{"formula": "tetragonal RbCaBi", "sg": "P4/nmm", "xc": "DD-RSH-CAM with spin-orbit coupling", "calculated VBM–CBM gap [eV]": 1.51}
{"formula": "trigonal Sr2Ag2Te", "sg": "P-3m1", "xc": "r²SCAN+rVV10", "calculated VBM–CBM gap [eV]": 0.00}
{"formula": "NaLiTeO4", "sg": "P2/m", "xc": "hybrid DFT (HSE06)", "calculated VBM–CBM gap [eV]": 3.82}
{"formula": "Cu2IBr", "sg": "P3m1", "xc": "hybrid DFT (HSE06)", "calculated VBM–CBM gap [eV]": 2.42}